Computed values

Ag3CdCa4 [Im-3m] | r²SCAN | calculated density: 4.810 g/cc | average nearest-neighbor distance: 3.221 Å | unit-cell parameter a: 7.439 Å | average distance between Ag and its 8 nearest neighbours: 3.221 Å | average distance between Cd and its 8 nearest neighbours: 3.221 Å
AuRhBa4 [P4/mmm] | r²SCAN | calculated density: 6.088 g/cc | average nearest-neighbor distance: 3.311 Å | unit-cell parameter a: 5.454 Å | c-axis lattice parameter: 7.788 Å | average distance between Ba and its 10 nearest neighbours: 3.662 Å